AlB5N6 (P-6m2, #187); LDA (remark: doubtful: it includes the strain energy of another functional's geometry); formation energy -1.20 eV/atom
Li2ScVRh4 (R-3m); PET-OMat-S (machine-learned potential); formation energy -0.49 eV/atom
Ni3SO6 (R3); LAK (remark: doubtful: it includes the strain energy of another functional's geometry); formation energy -1.19 eV/atom
Li2PbTiSe4 (Pmm2); PBEsol; formation energy -0.92 eV/atom
CuNb2MoCo8 (P-4m2, #115); rev-vdW-DF2 (remark: doubtful: it includes the strain energy of another functional's geometry); formation energy -0.06 eV/atom
Sc6Cr2CN (Fm-3m, #225); r²SCAN; formation energy -0.55 eV/atom
CeLaTa2Se2 (P4mm, #99); SevenNet-l3i5 (machine-learned potential); formation energy -0.64 eV/atom
Co2AuNiAs2 (P-62m, #189); PBEsol (remark: doubtful: it includes the strain energy of another functional's geometry); formation energy 0.15 eV/atom
BaHg2P2 (P-3m1); PET-OMat-S (machine-learned potential); formation energy -0.35 eV/atom
Sr2TiGeO6 (Fm-3m, #225); revPBE; formation energy -2.52 eV/atom
Ta6CN2 (P312, #149); BLYP (remark: doubtful: it includes the strain energy of another functional's geometry); formation energy -0.77 eV/atom
Zr3SnS8, 2D sheet; PBE; formation energy -1.22 eV/atom